First-principles data

| Compound | Case | Theory | Remark | Result |
|---|---|---|---|---|
| baddeleyite (ZrO₂) | complex of a H interstitial and an Al-on-Zr substitution, most stable geometry for each charge state | HSE06 | not checked against measurements | shift of the defect formation energy on -1.5% hydrostatic volume change, q = -2, Fermi level pinned at the valence band maximum -2 meV; shift of the defect formation energy on +1.5% hydrostatic volume change, q = -2, Fermi level pinned at the valence band maximum 39 meV; formation energy at -2% (001) biaxial strain relative to the unstrained crystal, charge state -2, Fermi level at the valence band maximum -80 meV; formation energy at +2% (001) biaxial strain relative to the unstrained crystal, charge state -2, Fermi level at the valence band maximum 67 meV; change in defect formation energy at -1% strain under uniaxial stress along [100], charge state -2, Fermi level at the VBM 81 meV; change in defect formation energy at +1% strain under uniaxial stress along [100], charge state -2, Fermi level at the VBM -68 meV |
| rock-salt TiN | C-on-N substitution | PBEsol | not checked against measurements | formation energy relative to the unstrained crystal at -1.5% hydrostatic volume strain 33 meV; formation energy relative to the unstrained crystal at +1.5% hydrostatic volume strain -32 meV; change in defect formation energy at -2% biaxial strain in the (001) plane 75 meV; change in defect formation energy at +2% biaxial strain in the (001) plane -64 meV; formation energy change ΔE_form (uniaxial stress ∥ [100], -1% strain) 16 meV; formation energy change ΔE_form (uniaxial stress ∥ [100], +1% strain) -14 meV |